As14Ga4K3Mn12NaSr3Te2 [P-3m1] by r²SCAN => largest atomic magnetic moment 4.07 Bohr magnetons, μ_0M_s 0.00 T, energy by which FM order is favored over the best competing order -264.2 meV per magnetic atom
Co6FeSi3 [P21/m] by r²SCAN => largest atomic magnetic moment 3.14 Bohr magnetons, μ_0M_s 1.10 T, spin polarization ratio at the Fermi energy (absolute value) 49 %, energy by which FM order is favored over the best competing order 38 meV per magnetic atom
Ti6GaSbH2 [I4/mmm] by r²SCAN => largest atomic magnetic moment 0.40 Bohr magnetons, μ_0M_s 0.00 T, spin polarization ratio at the Fermi energy (absolute value) 0.00 %, energy by which FM order is favored over the best competing order -14.8 meV per magnetic atom
Cr3KS3 [P63/m] by r²SCAN => largest atomic magnetic moment 3.05 Bohr magnetons, μ_0M_s 0.00 T, energy by which FM order is favored over the best competing order -353 meV per magnetic atom
GdO3Ta [P21] by r²SCAN => largest atomic magnetic moment 6.84 Bohr magnetons, μ_0M_s 0.00 T, energy by which FM order is favored over the best competing order -4 meV per magnetic atom
BaCr2O6V [C2/m] by r2SCAN+U => largest atomic magnetic moment 2.36 Bohr magnetons, μ_0M_s 0.00 T, energy by which FM order is favored over the best competing order -28 meV per magnetic atom
NiO5Te2 [P-1] by r2SCAN+U => largest atomic magnetic moment 1.72 Bohr magnetons, μ_0M_s 0.00 T, energy by which FM order is favored over the best competing order -4 meV per magnetic atom
ThMnFe3P12 [R-3] by r²SCAN (remark: the magnetic order is undecided) => largest atomic magnetic moment 1.24 Bohr magnetons, μ_0M_s 0.05 T, spin polarization ratio at the Fermi energy (absolute value) 95 %, energy by which FM order is favored over the best competing order 3 meV per magnetic atom
Sc2OS [P-3m1] by r²SCAN (remark: the magnetic order is undecided) => largest atomic magnetic moment 0.36 Bohr magnetons, μ_0M_s 0.14 T, spin polarization ratio at the Fermi energy (absolute value) 65 %, energy by which FM order is favored over the best competing order 0.0 meV per magnetic atom
FeLuMgO4 [R3m] by r2SCAN+U => largest atomic magnetic moment 3.86 Bohr magnetons, μ_0M_s 0.00 T, energy by which FM order is favored over the best competing order -169 meV per magnetic atom
Pu2Te5 [Cmcm] by r2SCAN+D4 (remark: the magnetic order is undecided) => largest atomic magnetic moment 5.03 Bohr magnetons, μ_0M_s 0.54 T, spin polarization ratio at the Fermi energy (absolute value) 77 %
Co2Ni [Cmcm] by r²SCAN => largest atomic magnetic moment 1.94 Bohr magnetons, μ_0M_s 1.58 T, spin polarization ratio at the Fermi energy (absolute value) 61 %, energy by which FM order is favored over the best competing order 148 meV per magnetic atom
B2MnO6Zr [R-3] by r2SCAN+U => largest atomic magnetic moment 4.33 Bohr magnetons, μ_0M_s 0.00 T, energy by which FM order is favored over the best competing order -1 meV per magnetic atom
Sc2Sn3Ti3 [P63/mcm] by r²SCAN => largest atomic magnetic moment 0.54 Bohr magnetons, μ_0M_s 0.00 T, spin polarization ratio at the Fermi energy (absolute value) 0.00 %, energy by which FM order is favored over the best competing order -9 meV per magnetic atom
NiTe3Ti [R-3] by r²SCAN => largest atomic magnetic moment 0.98 Bohr magnetons, μ_0M_s 0.01 T, spin polarization ratio at the Fermi energy (absolute value) 55 %
Al4Co8Fe3Ti [Pm-3m] by r²SCAN => largest atomic magnetic moment 2.96 Bohr magnetons, μ_0M_s 1.01 T, spin polarization ratio at the Fermi energy (absolute value) 99 %, energy by which FM order is favored over the best competing order 137 meV per magnetic atom